When O vacancy in amorphous In–Mg–Zn–O with a cation ratio In:Mg:Zn of 3:1:2 (avg. over sites) is calculated with r2SCAN + transition-state theory (remark: a learned potential made the glass; not checked against measurements), the log10(rate/s⁻¹) at T = 100 °C, vacancy migration by the lowest-barrier single hop, charge +2 is 3.1, the log10(rate/s⁻¹) at T = 250 °C, vacancy migration by the lowest-barrier single hop, charge +2 is 6.0 and the log10(rate/s⁻¹) at T = 400 °C, vacancy migration by the lowest-barrier single hop, charge +2 is 7.6.
We ran DD-PBE0 + transition-state theory with r2SCAN prefactors on O interstitial in amorphous In2O3 (avg. over sites) (remark: a learned potential made the glass; not checked against measurements; it may sooner change its charge at most sites; a lower hop is often missed; leaves out hops that are too fast for the theory, which lowers the mean) and found that its log10 of the excess oxide-ion jump frequency per second via the lowest-barrier path, q = -2, at 100 °C is 0.8, its log10 of the excess oxide-ion jump frequency per second via the lowest-barrier path, q = -2, at 250 °C is 4.3 and its log10 of the excess oxide-ion jump frequency per second via the lowest-barrier path, q = -2, at 400 °C is 6.3.
When an O vacancy holding one H in amorphous In-W oxide (In:W = 14:1) (mean over sites) is calculated with r2SCAN + transition-state theory (remark: a learned potential made the glass; not checked against measurements; only 6 of 12 sites gave a value; in r2SCAN it would probably ionise first at most sites), the order of magnitude (log10) of the per-second rate of the lowest-barrier hop from H on metal to hydroxyl at 100 °C, charge +1 is -3.7, the order of magnitude (log10) of the per-second rate of the lowest-barrier hop from H on metal to hydroxyl at 250 °C, charge +1 is 1.1 and the order of magnitude (log10) of the per-second rate of the lowest-barrier hop from H on metal to hydroxyl at 400 °C, charge +1 is 3.8.
We ran HSE06 (relaxed in HSE06) + transition-state theory with r2SCAN prefactors on interstitial hydrogen in amorphous indium gallium zinc oxide (In:Ga:Zn = 5:1:3) (avg. over sites) (remark: a learned potential made the glass; not checked against measurements) and found that its log10(rate/s⁻¹) at T = 250 °C, Grotthuss-type proton hop from O to O with the lowest barrier, charge +1 is 6.6.